Computed values

A Si atom (bonded to 1 H at 1.47 Å and 3 O at 1.61 to 1.64 Å; 3.6 Å into the amorphous SiO2 from the interface) in a stack of SiO2-covered Si(001) (model #3) was studied in HSE06 ΔSCF (remark: atoms' shifts narrowly missed their lab check; one small model of the interface; the frozen core made Si's shifts 12% too large in test molecules; includes this model's interface dipole), where its core-level Si 2p binding-energy shift (relative to the mean line inside the Si) equals 3.64 eV. Within HSE06 ΔSCF, a Si atom (bonded to 2 O at 1.60 to 1.63 Å, 1 N at 1.74 Å and 1 Si at 2.43 Å; 1.5 Å from the defect's centre; 1.8 Å into the amorphous SiO2 from the interface at the Si face (0001) of 4H-SiC) at an O vacancy (charge 0; 2.0 Å into the amorphous SiO2 from the interface at the Si face (0001) of 4H-SiC) in a stack of nitrided SiO2/4H-SiC (polar faces) (remark: atoms' shifts narrowly missed their lab check; one small model of the interface; the frozen core made Si's shifts 12% too large in test molecules) is found to have a core-level Si 2p binding-energy shift (relative to the same atom without the defect) of -0.68 eV. Within HSE06 ΔSCF on r2SCAN geometries, S on Si's site next to S on Si's site in diamond cubic Si (Fd-3m) (charge +2, atom: Si with 1 S at 2.29 Å and 3 Si at 2.33 to 2.37 Å, 2.3 Å from the defect) (remark: such values missed their lab check; one k-point can split like atoms by about 0.3 eV; the frozen core may make Si's shifts 10 to 20% too large) is found to have a core-level Si 2p binding-energy shift (relative to the perfect crystal) of 1.46 eV.